Calculated properties

crystal & system & method & distance between the central Si and the leaving O [Å] & magnitude of the imaginary vibrational frequency [1/cm] \\
\hline
fourth transition state in the aqueous cleavage of the Si-O bond of SiF3-OHf(OH)3 (a cluster model of a silicate of Hf) by HF2⁻ & 3 further explicit waters, etchant at 1 mol/L, associative path; at this point: Si-O breaks & B3LYP-D4/C-PCM & 3.172 & 84 \\